Within r2SCAN, AgAuO2Sn [C2/c, monoclinic] is found to have a ρ of 8.945 g/cm^3, an average nearest-neighbor distance of 2.095 Å, a unit-cell parameter a of 8.248 Å, a b-axis lattice constant of 9.143 Å, a unit-cell parameter c of 5.868 Å and a conventional-cell β of 130.1 degrees.